Simulation summary

When a Pb-for-Mg substitution in AlMg2Rh2 in P4/mbm, No. 127 (1 out of 12) is calculated with r2SCAN, the average DOS within approximately ±0.4 eV of the Fermi level is 0.291 states/eV per atom.

When C7Nb2Ta2V3 in R-3m, No. 166 is calculated with r2SCAN, the average DOS within approximately ±0.4 eV of the Fermi level is 0.454 states/eV per atom.

We ran HSE06 on a neutral vacancy on the vanadium sublattice (next to 8 V) in RhV8 in I4/mmm, No. 139 (27-atom simulation cell) and found that its average DOS within approximately ±0.4 eV of the Fermi level is 0.819 states/eV per atom.

When La4PtZn3 in P4/mmm is calculated with SG4, the average DOS within approximately ±0.4 eV of the Fermi level is 0.894 states/eV per atom.

When CGaTi2 in R3m, No. 160 is calculated with HSE06, the average DOS within approximately ±0.4 eV of the Fermi level is 0.256 states/eV per atom.

When a Sr-for-Ba substitution (16-fold site) in Al6Ba5 in P-6m2, No. 187 (1 out of 15) is calculated with AM05, the average DOS within approximately ±0.4 eV of the Fermi level is 0.688 states/eV per atom.

We ran LDA (VWN) on MgPtSn in F-43m, No. 216 and found that its average DOS within approximately ±0.4 eV of the Fermi level is 0.429 states/eV per atom.

When Al7Cu2Sc3 in C2/m, No. 12 is calculated with r2SCAN, the average DOS within approximately ±0.4 eV of the Fermi level is 0.386 states/eV per atom.

We ran r2SCAN+rVV10 on Co2Ge2Y in Cmme, No. 67 and found that its average DOS within approximately ±0.4 eV of the Fermi level is 0.686 states/eV per atom.

We ran WC on a neutral Ni antisite on the Zn site (next to 10 Zn) in NiYZn11 in P-1, No. 2 (26-atom simulation cell) and found that its average DOS within approximately ±0.4 eV of the Fermi level is 0.409 states/eV per atom.

We ran LDA on Sb substituting for Bi in Pt2Bi3Te in P-3 (1 in 18) and found that its average DOS within approximately ±0.4 eV of the Fermi level is 0.465 states/eV per atom.

We ran HSE06 on AsCeNi in P-6m2, No. 187 and found that its average DOS within approximately ±0.4 eV of the Fermi level is 0.202 states/eV per atom, its spin polarisation of the electronic states near the Fermi level is 26.83 % and its highest spin moment of any atom is 0.977 μB.

When S4SnW in Pmmn, No. 59 is calculated with HSE06, the average DOS within approximately ±0.4 eV of the Fermi level is 0.217 states/eV per atom.

When a C-for-N substitution (site 2 of 8) in HfMo4N8W3 in Pm, No. 6 (1 out of 16) is calculated with HSE12, the average DOS within approximately ±0.4 eV of the Fermi level is 0.230 states/eV per atom.

We ran PBEsol on a neutral vacancy on the Fe sublattice (site 4 of 5) in AlFe14Si in P4/mmm, No. 123 (32-atom simulation cell) and found that its average DOS within approximately ±0.4 eV of the Fermi level is 1.001 states/eV per atom, its spin polarisation of the electronic states near the Fermi level is 5.35 %, its net μ_spin per cell is 55.31 μB and its highest spin moment of any atom is 2.294 μB.

When Rh4Si3Sr in P4/mmm, No. 123 is calculated with HSE06, the average DOS within approximately ±0.4 eV of the Fermi level is 0.296 states/eV per atom.

We ran r2SCAN+SOC on In8IrLa2 in P4/mmm, No. 123 and found that its average DOS within approximately ±0.4 eV of the Fermi level is 0.388 states/eV per atom.

When Se2Te3Y6 in C2/m, No. 12 is calculated with HSE06, the average DOS within approximately ±0.4 eV of the Fermi level is 0.471 states/eV per atom.

When a neutral Y-on-In antisite in YScAgIn in F-43m (32-atom cell) is calculated with r2SCAN+SOC, the average DOS within approximately ±0.4 eV of the Fermi level is 0.902 states/eV per atom.

When a Sb-for-In substitution in rock salt InTe (12.5% Sb doping) is calculated with PBEsol (remark: doubtful: the k-mesh, or the interpolation on it, may be too coarse), the average DOS within approximately ±0.4 eV of the Fermi level is 0.452 states/eV per atom.

When CMo2N3Ta2 in P3m1, No. 156 is calculated with TPSS, the average DOS within approximately ±0.4 eV of the Fermi level is 0.324 states/eV per atom.

When Cu4Se5Te in Pmmn, No. 59 is calculated with PBEsol, the average DOS within approximately ±0.4 eV of the Fermi level is 0.554 states/eV per atom.

When a neutral native La interstitial in La3Pt4Zn4 in C2/m, No. 12 (33-atom simulation cell) is calculated with PBEsol, the average DOS within approximately ±0.4 eV of the Fermi level is 0.553 states/eV per atom.

When a Cd-for-Sn substitution in A15 SnTa3 (12.5% Cd doping) is calculated with HSE06, the average DOS within approximately ±0.4 eV of the Fermi level is 0.796 states/eV per atom.

When LaCo2BP in I4mm is calculated with SCAN, the average DOS within approximately ±0.4 eV of the Fermi level is 0.543 states/eV per atom.

We ran r2SCAN on Cd2OTe in I-42d and found that its average DOS within approximately ±0.4 eV of the Fermi level is 0.180 states/eV per atom.

We ran r2SCAN on a neutral Pt-on-Co antisite (site 1 of 2) in IrCo6Pt in P-6m2 (24-atom cell) and found that its average DOS within approximately ±0.4 eV of the Fermi level is 0.747 states/eV per atom, its spin polarisation of the electronic states near the Fermi level is -51.82 %, its net μ_spin per cell is 36 μB and its highest spin moment of any atom is 2.022 μB.

We ran PBEsol on a Hf-for-Y substitution (next to 4 Al and 4 Zn) in Al3Y4Zn in P4/mmm, No. 123 (25% Hf doping) and found that its average DOS within approximately ±0.4 eV of the Fermi level is 0.547 states/eV per atom.

When Hf2N3Y2 in C2/m, No. 12 is calculated with r2SCAN, the average DOS within approximately ±0.4 eV of the Fermi level is 0.337 states/eV per atom.

We ran r2SCAN+SOC on a Cd-for-Sn substitution in Sn3Ti5 in P6_3/mcm, No. 193 (1 out of 12) and found that its average DOS within approximately ±0.4 eV of the Fermi level is 0.840 states/eV per atom.

We ran r2SCAN on Y substituting for Ti in Ti2C in Fd-3m (1 in 32) and found that its average DOS within approximately ±0.4 eV of the Fermi level is 0.517 states/eV per atom.

When D019 Ir3W in P6_3/mmc, No. 194 is calculated with vdW-DF, the average DOS within approximately ±0.4 eV of the Fermi level is 0.585 states/eV per atom.